Calculated properties

We ran r2SCAN+rVV10 on stannite-type AZTS and found that its calculated Eg (direct) is 0.65 eV.